r²SCAN predicts that RbIrF5 (C2/c) has an average Bader charge of Rb of 0.94 e, an average Bader charge of Ir of 2.17 e and an average Bader charge of F of -0.62 e.
r²SCAN gives Y4Ni2InGe4 (C2/m) an average Bader charge of Y of 1.61 e, an average Bader charge of Ni of -0.61 e, an average Bader charge of In of -0.60 e and an average Bader charge of Ge of -1.15 e.
r²SCAN predicts that BaZn2GeSi (I4mm) has an average Bader charge of Ba of 1.23 e, an average Bader charge of Zn of 0.11 e, an average Bader charge of Ge of -0.80 e and an average Bader charge of Si of -0.64 e.
r²SCAN predicts that CoSe5 (P2/m) has an average Bader charge of Co of 0.53 e and an average Bader charge of Se of -0.11 e.
r²SCAN predicts that Ca6Cu2N (P21/c) has an average Bader charge of Ca of 1.22 e, an average Bader charge of Cu of -2.62 e and an average Bader charge of N of -2.10 e.
r²SCAN+rVV10 predicts that RbY2AgS4 (Cmcm) has an average Bader charge of Rb of 0.81 e, an average Bader charge of Ag of 0.26 e, an average Bader charge of Y of 2.03 e and an average Bader charge of S of -1.28 e.
r²SCAN gives SnO(SeO3) (Ima2) an average Bader charge of Sn of 2.64 e, an average Bader charge of Se of 2.16 e and an average Bader charge of O of -1.20 e.
r²SCAN+rVV10 gives I-copper tungsten sulfide an average Bader charge of Cu of 0.52 e, an average Bader charge of W of 1.66 e and an average Bader charge of S of -0.68 e.
r²SCAN predicts that RhPd3Si2 (Pmc21) has an average Bader charge of Rh of -0.37 e, an average Bader charge of Pd of -0.47 e and an average Bader charge of Si of 0.89 e.
r²SCAN+rVV10 predicts that ordered Sr0.2Ca0.8Te (I4/mmm) has an average Bader charge of Sr of 1.45 e, an average Bader charge of Ca of 1.49 e and an average Bader charge of Te of -1.48 e.
r²SCAN gives W2NiB2 (Immm) an average Bader charge of W of 0.91 e, an average Bader charge of Ni of -0.28 e and an average Bader charge of B of -0.77 e.
r²SCAN gives iron tetraphosphide (FeP4) (C2221) an average Bader charge of Fe of 0.35 e and an average Bader charge of P of -0.09 e.
r²SCAN predicts that La6In5Al (Immm) has an average Bader charge of La of 1.17 e, an average Bader charge of In of -1.16 e and an average Bader charge of Al of -1.24 e.
r²SCAN+U predicts that NiPdV2O8 (P-3m1) has an average Bader charge of Ni of 1.40 e, an average Bader charge of Pd of 1.64 e, an average Bader charge of V of 2.26 e and an average Bader charge of O of -0.95 e.
r²SCAN predicts that Nb2CoGe (P21/m) has an average Bader charge of Nb of 1.05 e, an average Bader charge of Co of -1.00 e and an average Bader charge of Ge of -1.11 e.
r²SCAN predicts that SrFeSn3 (I4mm) has an average Bader charge of Sr of 1.39 e, an average Bader charge of Fe of -0.16 e and an average Bader charge of Sn of -0.41 e.
r²SCAN+rVV10 gives CeSe4Br6 (P-1) an average Bader charge of Ce of 2.04 e, an average Bader charge of Se of 0.27 e and an average Bader charge of Br of -0.52 e.
r²SCAN predicts that Sc4Ga3Sn (Imm2) has an average Bader charge of Sc of 1.48 e, an average Bader charge of Ga of -1.46 e and an average Bader charge of Sn of -1.56 e.
r²SCAN+rVV10 gives RaTe2 (I4/mcm) an average Bader charge of Ra of 1.44 e and an average Bader charge of Te of -0.72 e.
r²SCAN gives La3Ni13B2 (P6/mmm) an average Bader charge of La of 1.42 e, an average Bader charge of Ni of -0.27 e and an average Bader charge of B of -0.36 e.
r²SCAN gives Y4ScAg5 (P4/mmm) an average Bader charge of Y of 1.59 e, an average Bader charge of Sc of 1.53 e and an average Bader charge of Ag of -1.58 e.
r²SCAN predicts that Ca2Ni3CuGe4 (P-4m2) has an average Bader charge of Ca of 1.40 e, an average Bader charge of Ni of -0.45 e, an average Bader charge of Cu of -0.19 e and an average Bader charge of Ge of -0.32 e.
r²SCAN+rVV10 gives Tl2AgLuCl6 (P-1) an average Bader charge of Tl of 0.79 e, an average Bader charge of Ag of 0.65 e, an average Bader charge of Lu of 2.12 e and an average Bader charge of Cl of -0.73 e.
r²SCAN predicts that La2CuAg3Sn4 (P-4m2) has an average Bader charge of La of 1.55 e, an average Bader charge of Cu of -0.31 e, an average Bader charge of Ag of -0.62 e and an average Bader charge of Sn of -0.24 e.
r²SCAN+rVV10 predicts that TlUCl6 (C2/m) has an average Bader charge of Tl of 0.84 e, an average Bader charge of U of 2.50 e and an average Bader charge of Cl of -0.56 e.
r²SCAN+rVV10 predicts that C15H11ClO2 (P-1) has an average Bader charge of C of 0.11 e, an average Bader charge of H of 0.07 e, an average Bader charge of O of -1.14 e and an average Bader charge of Cl of -0.24 e.
r²SCAN predicts that SrMg6Ag6 (Immm) has an average Bader charge of Sr of 1.31 e, an average Bader charge of Mg of 1.23 e and an average Bader charge of Ag of -1.44 e.
r²SCAN+rVV10 predicts that Ag2PbGeSe4 (I222) has an average Bader charge of Ag of 0.32 e, an average Bader charge of Pb of 1.06 e, an average Bader charge of Ge of 1.02 e and an average Bader charge of Se of -0.68 e.
r²SCAN+U predicts that CaCoTe2O8 (Cmmm) has an average Bader charge of Ca of 1.61 e, an average Bader charge of Co of 1.50 e, an average Bader charge of Te of 3.36 e and an average Bader charge of O of -1.23 e.
r²SCAN gives Mn2RhN (R3m) an average Bader charge of Mn of 1.09 e, an average Bader charge of Rh of -0.65 e and an average Bader charge of N of -1.52 e.
r²SCAN gives CaLa3Al2 (Pmc21) an average Bader charge of Ca of 1.18 e, an average Bader charge of La of 0.86 e and an average Bader charge of Al of -1.88 e.
r²SCAN+rVV10 gives C8H14O12Sr2 (P21/c) an average Bader charge of Sr of 1.70 e, an average Bader charge of H of 0.38 e, an average Bader charge of C of 0.85 e and an average Bader charge of O of -1.30 e.